Simulation summary

| Compound | System | Theory | Remark | Result |
|---|---|---|---|---|
| N on O's site near the interface of amorphous HfO2 on amorphous InGaZn4O7 | 2.7 Å into the amorphous InGaZn4O7 from interface 1 | DFT-r2SCAN | one site in one model; the glass itself may hold the carrier; the same calculation in HSE06 missed its lab check | E_t − E_v (0/-1), a-InGaZn4O7 1.17 eV |
| V_O defect in the interface region of a-Al2O3 on a-InGaZn4O7 | layer: amorphous InGaZn4O7, distance from interface 2: 2.6 Å, bonded atoms: 3 In | TASK | one site in one model; the glass itself may hold the carrier; not converged with the cell's size; a lower structure may be missing; the same calculation in HSE06 missed its lab check | E_t − E_v (+2/0), a-InGaZn4O7 1.59 eV |